First-principles data

Within r2SCAN+rVV10//PBE0-D3(BJ), the gas-phase reaction Ni(CH2CHCH2)Cp → NiCp + CH2CHCH2 (remark: not checked against measurements) is found to have a reaction enthalpy at 298 K of 349.9 kJ/mol.

the gas-phase reaction ZrF3 → ZrF2 + F was studied in ωB97M(2)//PBE0-D3(BJ) (remark: not checked against measurements; a ground state's spin is unsure), where its reaction enthalpy at 298 K equals 671.5 kJ/mol.

Within PBE0-D3(BJ), the gas-phase reaction Hf(iBu)(OMe)3 → HfH(OMe)3 + Me2C=CH2 (remark: not checked against measurements) is found to have a reaction enthalpy at 298 K of 108.6 kJ/mol and a reaction entropy at 298 K and 1 bar of 169 J/(mol K).

the oxidative addition reaction RhCl(CO)2 + H2O → RhH(OH)Cl(CO)2 in the gas phase was studied in PBE0-D3(BJ)//ωB97X-D3(BJ) (remark: the same calculation in ωB97M-V missed its lab check on transition metals' reaction enthalpies), where its reaction enthalpy at 298 K equals 37.9 kJ/mol.

Within r2SCAN-D4//ωB97X-D3(BJ), the PtH(acac) + AlH2(acac) product channel of the gas-phase Pt(acac)2 + AlH3 reaction (acac: acetylacetonate) (remark: not checked against measurements) is found to have a reaction enthalpy at 298 K of -83.9 kJ/mol.

Within ωB97M(2)//PBE0-D3(BJ), the gas-phase reaction Hf(NEtMe)4 + H2O → Hf(NEtMe)3(OH) + HNEtMe (remark: not checked against measurements) is found to have a reaction enthalpy at 298 K of -62.5 kJ/mol.

Within CCSD(T)//PBE0-D3(BJ), the gas-phase reaction BH2(NEtMe) → BH + HNEtMe (remark: not checked against measurements) is found to have a reaction enthalpy at 298 K of 490.4 kJ/mol.

Within r2SCAN-D4//ωB97X-D3(BJ), the gas-phase reaction HfCp2Cl2 + C6H5OH → Hf(OC6H5)CpCl2 + CpH (second reactant: a molecular model of a phenolic hydroxyl; surface modeled: an oxidised carbon mask, or a resist) (remark: not checked against measurements) is found to have a reaction enthalpy at 298 K of -13.7 kJ/mol.